Simulation summary

We ran revPBE on orthorhombic ordered Sn₀.₂₅Si₀.₇₅ (space group Pmma) and found that its ΔHf is 0.11 eV atom⁻¹. We ran MACE-MPA-0 (machine-learned potential) on an In_Sn center in monoclinic ZnSnO₃ (zinc metastannate) (space group C2/m) (1 of 6 replaced) and found that its substitutional energy is 1.13 eV.